DFT results

Q: What does r2SCAN meta-GGA give for HfMnSb2 in P-3m1?
A: The EFG Vzz (Hf) is -14.1 ×10²¹ V/m², the ηQ(Hf) is 0.00, the unsigned quadrupole coupling constant (QCC) of Hf is 1151 MHz, the highest-frequency Hf NQR line is 247 MHz, the EFG Vzz (Mn) is -3.03 ×10²¹ V/m² and the ηQ(Mn) is 0.00.

Q: What does r2SCAN meta-GGA give for LaNi2Ga3 in P6/mmm?
A: The EFG Vzz (La) is 10.6 ×10²¹ V/m², the ηQ(La) is 0.00, the unsigned quadrupole coupling constant (QCC) of La is 53.0 MHz, the highest-frequency La NQR line is 11.4 MHz, the EFG Vzz (Ni) is 0.70 ×10²¹ V/m² and the ηQ(Ni) is 0.00.

Task: estimate the r2SCAN meta-GGA result for CaSc3Pt4 in P4/mmm.
Answer: EFG Vzz (Ca) -0.14 ×10²¹ V/m², ηQ(Ca) 0.00, unsigned quadrupole coupling constant (QCC) of Ca 0.135 MHz and highest-frequency Ca NQR line 0.029 MHz

Task: estimate the r2SCAN meta-GGA result for La4IrGe in P21/m.
Answer: EFG Vzz (Ge) -4.85 ×10²¹ V/m², ηQ(Ge) 0.15, unsigned quadrupole coupling constant (QCC) of Ge 23.0 MHz and highest-frequency Ge NQR line 3.82 MHz

Q: What does r2SCAN meta-GGA give for Ba2InGa4Sn3 in P-4m2?
A: The EFG Vzz (Ba) is 0.66 ×10²¹ V/m², the ηQ(Ba) is 0.05, the unsigned quadrupole coupling constant (QCC) of Ba is 3.75 MHz, the highest-frequency Ba NQR line is 1.87 MHz, the EFG Vzz (In) is -8.65 ×10²¹ V/m² and the ηQ(In) is 0.00.

Q: What does r2SCAN meta-GGA give for CsTcO4 (cesium pertechnetate) in Pnma?
A: The EFG Vzz (Cs) is -5.00 ×10²¹ V/m², the ηQ(Cs) is 0.34, the unsigned quadrupole coupling constant (QCC) of Cs is 0.415 MHz, the highest-frequency Cs NQR line is 0.088 MHz, the EFG Vzz (Tc) is -0.198 ×10²¹ V/m² and the ηQ(Tc) is 0.26.

Q: What does r2SCAN+rVV10 give for RbK2LiCl4 in Cmcm?
A: The EFG Vzz (Rb) is 0.71 ×10²¹ V/m², the ηQ(Rb) is 0.82, the unsigned quadrupole coupling constant (QCC) of Rb is 2.31 MHz, the highest-frequency Rb NQR line is 1.28 MHz, the EFG Vzz (K) is 0.67 ×10²¹ V/m² and the ηQ(K) is 0.57.

Q: What does r2SCAN meta-GGA give for YGaIrO6 in P-31c?
A: The EFG Vzz (Y) is -3.06 ×10²¹ V/m², the ηQ(Y) is 0.13, the EFG Vzz (Ga) is 1.55 ×10²¹ V/m², the ηQ(Ga) is 0.07, the unsigned quadrupole coupling constant (QCC) of Ga is 6.40 MHz and the highest-frequency Ga NQR line is 3.20 MHz.

Q: What does r2SCAN+rVV10 give for C20H30Cl2MnN8O4 in P-1?
A: The EFG Vzz (Mn) is -5.51 ×10²¹ V/m², the ηQ(Mn) is 0.45, the unsigned quadrupole coupling constant (QCC) of Mn is 44.0 MHz, the highest-frequency Mn NQR line is 12.7 MHz, the EFG Vzz (Cl) is -3.90 ×10²¹ V/m² and the ηQ(Cl) is 0.74.

Task: estimate the r2SCAN meta-GGA result for MgZrPd2Cu2Al2 in P-4m2.
Answer: EFG Vzz (Mg) 0.28 ×10²¹ V/m², ηQ(Mg) 0.00, unsigned quadrupole coupling constant (QCC) of Mg 1.34 MHz, highest-frequency Mg NQR line 0.402 MHz, EFG Vzz (Zr) -3.05 ×10²¹ V/m² and ηQ(Zr) 0.00

Task: estimate the r2SCAN+U result for Bi2MnPdO6 in R3.
Answer: EFG Vzz (Mn) 0.88 ×10²¹ V/m², ηQ(Mn) 0.00, unsigned quadrupole coupling constant (QCC) of Mn 7.01 MHz and highest-frequency Mn NQR line 2.10 MHz

Task: estimate the r2SCAN+rVV10 result for Rb2Na2SeS in P4mm.
Answer: EFG Vzz (S) 0.064 ×10²¹ V/m², ηQ(S) 0.00, unsigned quadrupole coupling constant (QCC) of S 0.108 MHz and highest-frequency S NQR line 0.054 MHz